Computed values

formula  case  method  d_avg(Zr–OH) [Å]  ⟨nHB⟩ donated to outer-shell waters  mean number of H-bonds accepted by the solute from the outer waters
aqueous species Zr(OH)6²⁻  octahedral, spin multiplicity 1  B3LYP-D4/C-PCM with 12 explicit outer waters  2.123  4  10